DFT results

Formula; Functional; Hirshfeld charge of the niobium atom in the product [e]
gas-phase oxidative addition NbCp(CO)3 + CH4 → NbH(CH3)Cp(CO)3; ωB97X-D3(BJ); 0.37